DFT results

[DFT (r2SCAN)] intermetallic Pd3Bi2 (space group Ibam, orthorhombic): absorption cross section per particle volume (C_abs/V) for a small sphere immersed in water, 400 to 700 nm = 16 μm²/μm³, absorption cross section per particle volume (C_abs/V) for a small sphere immersed in water, 700 to 1350 nm = 4.3 μm²/μm³